{"compound": "melt-quenched amorphous Al0.65La0.35Ox", "method": "r2SCAN+rVV10", "remark": "a learned potential made the glass", "density [g/cm³]": 4.607, "Young's modulus [GPa]": 111, "mean coordination of the cations": 5.40, "mean bond length [Å]": 2.143, "formation energy [eV/atom]": -3.44}
{"compound": "melt-quenched amorphous Ge0.4Te0.31As0.2P0.09", "method": "r2SCAN+rVV10", "remark": "a learned potential made the glass", "density [g/cm³]": 5.153, "Young's modulus [GPa]": 33.1, "mean coordination": 3.09, "mean bond length [Å]": 2.572, "formation energy [eV/atom]": 0.0926}
{"compound": "melt-quenched amorphous Y0.31Hf0.29Al0.26Si0.14O1.71", "method": "r2SCAN+rVV10", "remark": "a learned potential made the glass", "density [g/cm³]": 5.769, "Young's modulus [GPa]": 126, "mean coordination of the cations": 5.63, "mean bond length [Å]": 2.077, "formation energy [eV/atom]": -3.55}
{"compound": "amorphous La62Si38 oxide", "method": "r2SCAN+rVV10", "remark": "a learned potential made the glass", "density [g/cm³]": 5.142, "Young's modulus [GPa]": 77.0, "mean coordination of the cations": 5.93, "mean bond length [Å]": 2.289, "formation energy [eV/atom]": -3.52}
{"compound": "melt-quenched amorphous Hf0.74Y0.15Si0.11O1.93", "method": "r2SCAN+rVV10", "remark": "a learned potential made the glass", "density [g/cm³]": 8.081, "Young's modulus [GPa]": 136, "mean coordination of the cations": 6.15, "mean bond length [Å]": 2.107, "formation energy [eV/atom]": -3.66}
{"compound": "amorphous Zn67In24Sn9 oxide", "method": "r2SCAN+rVV10", "remark": "a learned potential made the glass", "density [g/cm³]": 6.047, "Young's modulus [GPa]": 96.6, "mean coordination of the cations": 4.62, "mean bond length [Å]": 2.043, "formation energy [eV/atom]": -1.62}
{"compound": "melt-quenched amorphous Hf0.54Sc0.35Sr0.11O1.72", "method": "r2SCAN+rVV10", "remark": "a learned potential made the glass", "density [g/cm³]": 7.031, "Young's modulus [GPa]": 128, "mean coordination of the cations": 6.16, "mean bond length [Å]": 2.160, "formation energy [eV/atom]": -3.72}
{"compound": "amorphous Fe65B24Si11", "method": "r2SCAN", "remark": "a learned potential made the glass", "density [g/cm³]": 6.826, "mean coordination": 11.8, "mean bond length [Å]": 2.433, "formation energy [eV/atom]": -0.0362}